DFT results

Task: estimate the r2SCAN + SOC result for Rb3Al2P3 in #11.
Answer: band gap Eg including spin-orbit coupling (r2SCAN) 1.97 eV

Task: estimate the r2SCAN + SOC result for SrSeO4 in I41/amd.
Answer: band gap Eg including spin-orbit coupling (r2SCAN) 4.56 eV

Task: estimate the r2SCAN + SOC result for Rb3HgGe2Br9 in #164.
Answer: band gap Eg including spin-orbit coupling (r2SCAN) 0.64 eV

Q: What does r2SCAN + SOC give for NaLiGe4O9 in #29?
A: The band gap Eg including spin-orbit coupling (r2SCAN) is 3.62 eV.